DFT results

MgSc<sub>3</sub>Hf<sub>2</sub>N<sub>6</sub> in C2/m was studied in r2SCAN, where its daylight through a 10 nm film equals 90 %, its width of hyperbolic range equals 0.05 eV and its mean interband ε2 from 800 to 2500 nm equals 1.0.
Within r2SCAN, YPt<sub>2</sub>Si in Pnma is found to have a resistivity times mean free path along worst axis of 36.4 ×10⁻¹⁶ Ω m².
TmPtP in P-6m2 was studied in r2SCAN, where its field gradient Vzz (P) equals -4.33 ×10²¹ V/m² and its field gradient's asymmetry (P) equals 0.00.
Within r2SCAN shifted to the HSE06 gap, Cs<sub>2</sub>ZrTe<sub>3</sub>O<sub>12</sub> in R-3m is found to have an onset of direct absorption at 1 per μm of 4.22 eV, a computed onset above band gap of 0.72 eV, an onset of direct absorption at 10 per μm of 4.64 eV, a direct absorption at 589 nm of 0.00 per μm and an efficiency of an ideal solar cell 0.5 μm thick by direct absorption of 0.0 %.
CaMg2As2 in P-3m1 was studied in r2SCAN+SOC, where its valence split off energy equals 0.28 eV, its valence spin splitting equals 0.00 meV, its valence spin splitting coefficient α equals 0.00 eV Å, its conduction spin splitting equals 0.00 meV and its conduction spin splitting coefficient α equals 0.00 eV Å.
BaAg3In4 in P4/mmm was studied in r2SCAN, where its permittivity at 633 nm (ε1) equals -16 and its permittivity at 633 nm (ε2) equals 10.
Within r2SCAN, K2PbBe2F8 in R-3m is found to have a mean Bader basin volume (K) of 17.2 Å³, a mean Bader basin volume (Pb) of 20.6 Å³, a mean Bader basin volume (Be) of 1.3 Å³ and a mean Bader basin volume (F) of 14.3 Å³.
Within r2SCAN, Ca<sub>2</sub>ScO<sub>3</sub> in Immm is found to have a unscreened plasma energy of free electrons of 4.23 eV, a least unscreened plasma energy over polarisations of 3.80 eV, a lowest plasmon of 2.34 eV, a width of clear window above plasmon of 3.11 eV, a plasmonic quality −ε1/ε2 at 633 nm of 1.1 and a sunlight absorbed by an opaque piece of 42 %.
Rb<sub>2</sub>Zn<sub>3</sub>S<sub>4</sub> in Ibam was studied in r2SCAN, where its mean electron mass equals 0.28 m_e.
Within HSE06, Ba2CoPaO6 in Fm-3m is found to have a computed band gap of 4.40 eV.
Within r2SCAN+U shifted to the HSE06 gap, Bi<sub>3</sub>FeCr<sub>2</sub>O<sub>12</sub> in C2/c is found to have a refractive index at 589 nm (along b) of 2.51, a refractive index at 589 nm (at 34° from a) of 2.67 and a refractive index at 589 nm (at 50° from c) of 2.70.
Within r2SCAN, TiCo<sub>6</sub>Si<sub>6</sub> in P6/mmm is found to have a states at the Fermi level per eV per atom of its element (Ti 3d) of 0.67, a states at the Fermi level per eV per atom of its element (Co 3d) of 0.40 and a states at the Fermi level per eV per atom of its element (Si 3p) of 0.12.
Within r2SCAN, Hf<sub>3</sub>ZnC<sub>2</sub> in P6<sub>3</sub>/mmc is found to have an interband ε2 (0.5 eV) of 40, an interband ε2 (0.75 eV) of 42, an interband ε2 (1 eV) of 41, an interband ε2 (1.25 eV) of 21, an interband ε2 (1.5 eV) of 17 and an interband ε2 (2 eV) of 12.
Within r2SCAN, La2MnPt4Si3 in P-4m2 is found to have a log moment slope with log volume of 0.49 and a hydrostatic bulk modulus of 142 GPa.
Within r2SCAN+rVV10, Ca<sub>3</sub>MgP in P2<sub>1</sub>/m is found to have a shear modulus of 19.6 GPa, a Young's modulus of 48.9 GPa, a Poisson ratio of 0.25, a density of 1.93 g/cm³, a hydrostatic bulk modulus of 32.1 GPa and a universal anisotropy index of 0.40.
Rb<sub>2</sub>BaPu<sub>3</sub>O<sub>12</sub> in R-3m was studied in r2SCAN, where its mean electron mass equals 9.00 m_e.
Eu<sub>6</sub>ReO<sub>12</sub> in R-3 was studied in r2SCAN, where its sizes of spin moments (with spin-orbit coupling, Eu) equals 6.02 μB and its net spin moment (with spin-orbit coupling) equals 36.86 μB per formula unit.
Within r2SCAN, Sc<sub>2</sub>Si<sub>3</sub> in Fdd2 is found to have a computed band gap of 0.00 eV.
Hf<sub>4</sub>GaPN<sub>2</sub> in P-6m2 was studied in r2SCAN, where its electrons per atom (filled shells, P 3p) equals 3.7, its band centre from the Fermi level (filled shells, P 3p) equals -3.93 eV, its electrons per atom (filled shells, N 2p) equals 4.0 and its band centre from the Fermi level (filled shells, N 2p) equals -5.87 eV.
Within r2SCAN, Hf<sub>3</sub>InCN in P-3m1 is found to have a resistivity times mean free path along worst axis of 105 ×10⁻¹⁶ Ω m².
Within r2SCAN+rVV10, Ba<sub>5</sub>InSe<sub>6</sub> in C2/m is found to have a mean Bader charge (Ba) of 1.43 e, a mean Bader charge (In) of 0.88 e and a mean Bader charge (Se) of -1.34 e.
Within r2SCAN, RhZn<sub>4</sub>Ga in C2/c is found to have a colour CIELAB (L*) of 81, a colour CIELAB (a*) of 0.00, a colour CIELAB (b*) of 4 and a colour CIELAB (C*) of 4.
VRhPt<sub>4</sub> in Cmc2<sub>1</sub> was studied in r2SCAN, where its site moments (V) equals 0.62 μB and its site moments (Rh) equals -0.31 μB.
Within r2SCAN, In<sub>12</sub>GaBi<sub>3</sub> in P4/mmm is found to have a nearest neighbours (In–Ga) of 3.19 Å, a nearest neighbours (In–In) of 3.19 Å and a nearest neighbours (In–Bi) of 3.30 Å.